First-principles data

- Sc2Ag2C (space group R-3m), (11-20) surface, 9.7 Å film: HSEsol density of states within about 0.2 eV of the Fermi energy 0.388 states/eV per atom
- ScPd5Zn4 (110) (space group P4/mmm), 4.5 Å thick film: DFT-HSE06 density of states within about 0.2 eV of the Fermi energy 0.391 states/eV per atom
- Ir2Ni (space group Immm): optB88-vdW density of states within about 0.2 eV of the Fermi energy 1.127 states/eV per atom, Fermi velocity averaged over the Fermi surface 3.620 10⁵ m/s
- ordered Mg0.75Zn0.25Ga (100) (space group Immm), 6.0 Å thick film: DFT-HSE06 density of states within about 0.2 eV of the Fermi energy 0.327 states/eV per atom
- Au5Zn4Ge (space group P4/mmm): optPBE-vdW density of states within about 0.2 eV of the Fermi energy 0.236 states/eV per atom
- MgRuNiGa (space group F-43m): HISS density of states within about 0.2 eV of the Fermi energy 0.264 states/eV per atom, Fermi velocity averaged over the Fermi surface 8.495 10⁵ m/s
- AgInSn (11-20) (space group R3m), 8.4 Å thick film: HSE12s density of states within about 0.2 eV of the Fermi energy 0.323 states/eV per atom
- Ca2IrPdZn (100) (space group Imm2), 4.2 Å thick film: DFT-r2SCAN density of states within about 0.2 eV of the Fermi energy 0.540 states/eV per atom
- BaPtAl2 (space group R3m), (11-20) surface, 6.5 Å film: DFT-PBEsol (remark: doubtful) density of states within about 0.2 eV of the Fermi energy 0.788 states/eV per atom
- Ir4Rh (space group R-3m), (10-11) surface, 9.3 Å film: DFT-r2SCAN density of states within about 0.2 eV of the Fermi energy 1.204 states/eV per atom
- Mg2La3Ag (110) (space group P4/mmm), 11.0 Å thick film: DFT (LDA) density of states within about 0.2 eV of the Fermi energy 1.225 states/eV per atom
- Hf2RuZn (space group P4/mmm), (110) surface, 13.6 Å film: r2SCAN+SOC density of states within about 0.2 eV of the Fermi energy 0.478 states/eV per atom
- Ca2MgRh3, film with its surfaces parallel to the (10-10) planes, about 10 Å thick, orientation given in the ordered crystal's axes, with lanthanum in place of the outermost calcium: DFT-r2SCAN density of states within about 0.2 eV of the Fermi energy 0.681 states/eV per atom
- SrCaPtAu, (110) film, about 8 Å thick, with Ag for the outermost Au: DFT-PBEsol density of states within about 0.2 eV of the Fermi energy 0.431 states/eV per atom
- Mg3TiNi4 (space group P4/mmm), (110) surface, 6.3 Å film: DFT-r2SCAN density of states within about 0.2 eV of the Fermi energy 0.652 states/eV per atom
- Sn4BiTe5 (110) (space group I4/m), 14.1 Å thick film: r2SCAN+SOC (remark: doubtful) density of states within about 0.2 eV of the Fermi energy 0.258 states/eV per atom
- Sc3SiN, (100) film, about 9 Å thick (on the ordered crystal's own axes), with Ga for the outermost Sc: DFT-HSE06 density of states within about 0.2 eV of the Fermi energy 0.397 states/eV per atom
- MgIn8 (space group I4/mmm), (001) surface, 7.3 Å film: r2SCAN+SOC (remark: doubtful) density of states within about 0.2 eV of the Fermi energy 0.170 states/eV per atom
- Co3Zn (space group P-6m2): HSE12s (remark: doubtful: the cells may be in different spin or electronic states, so their differences needn't come from the stated change) density of states within about 0.2 eV of the Fermi energy 0.332 states/eV per atom, DOS spin polarization near EF -45.84 %, highest spin magnetic moment among all atomic sites 2.296 μ_B
- Ti3WAl2C2 (space group P3m1), (11-20) surface, 7.5 Å film: DFT-r2SCAN density of states within about 0.2 eV of the Fermi energy 0.545 states/eV per atom
- SrScPt2Zn (space group I-4m2), (100) surface, 6.3 Å film: r2SCAN+SOC density of states within about 0.2 eV of the Fermi energy 0.454 states/eV per atom
- AuCu2In4, film with its surfaces parallel to the (100) planes, ~11 Å thick, indexed on the ordered crystal's axes: optB88-vdW (remark: doubtful) density of states within about 0.2 eV of the Fermi energy 0.433 states/eV per atom
- Y2FeIrGa4 (010) (space group Amm2), 8.4 Å thick film: DFT-HSE06 (remark: not the ground state) density of states within about 0.2 eV of the Fermi energy 0.385 states/eV per atom, DOS spin polarization near EF -4.66 %, highest spin magnetic moment among all atomic sites 3.156 μ_B
- Ti2O3, film with its surfaces parallel to the (11-20) planes, ~8 Å thick, outermost O replaced by S: v2-sregTM density of states within about 0.2 eV of the Fermi energy 0.477 states/eV per atom